Calculated properties

When CaMgIn (space group P63/mmc, #194) is calculated with r2SCAN, the plasma frequency ωp is 4.74 eV, the root-mean-square Fermi velocity is 7.35 ×10⁵ m/s, the ρ·λ is 16.7 ×10⁻¹⁶ Ω m², the lowest free-carrier plasma energy is 3.68 eV, the ωp,max is 6.36 eV and the resistivity scaling figure of merit ρλ for the best axis is 9.86 ×10⁻¹⁶ Ω m².
We ran r2SCAN shifted to the HSE06 gap on Ba3DyRhO6 (space group R-3c, #167) and found that its refractive index for 589 nm light polarised normal to the c axis is 2.12 and its refractive index n in the crystallographic c direction at λ = 589 nm is 2.24.